Calculated properties

| Compound | System | Functional | Remark | Result |
|---|---|---|---|---|
| ligand substitution reaction [Mo(H₂O)₆]³⁺ + NH₂OH → [Mo(NH₂OH)(H₂O)₅]³⁺ + H₂O in water | ligand, in any protonation state: hydroxylamine | ωB97M-V/SMD//B3LYP-D4 with 12 explicit outer waters | this method missed its lab check; the method's mean absolute error on like measurements is 1.8 log units | log K for binding at 25 °C 4.5; ΔrG° at 25 °C -25.6 kJ/mol |
| ligand substitution reaction [In(H₂O)₆]³⁺ + C₂H₄N₄ → [In(C₂H₄N₄)(H₂O)₅]³⁺ + H₂O in water | ligand, in any protonation state: 3-amino-1,2,4-triazole | ωB97M-V/C-PCM//B3LYP-D4 with no outer waters | the same calculation in ωB97M-V/SMD missed its lab check | log K for binding at 25 °C 9.3 |
| displacement of 2 H₂O from aqueous [Ru(H₂O)₆]³⁺ by one C₄H₄O₆²⁻ ion to form [Ru(C₄H₄O₆)(H₂O)₄]⁺ | ligand, in any protonation state: L-tartrate | LC-ωPBE-D3(BJ)/SMD//B3LYP-D4 with no outer waters | the same calculation in ωB97M-V/SMD missed its lab check; the method's mean absolute error on like measurements is 8.8 log units | log K for binding at 25 °C 23.9 |
| reaction [Cd(H₂O)₇]²⁺ + H₂PO₄⁻ ⇌ [Cd(H₂PO₄)(H₂O)₅]⁺ + 2 H₂O in aqueous solution | ligand, in any protonation state: phosphate | PBE0-D3(BJ)/SMD//B3LYP-D4 with 12 explicit outer waters | the same calculation in ωB97M-V/SMD missed its lab check; the method's mean absolute error on like measurements is 2.2 log units | log K for binding at 25 °C 5.1 |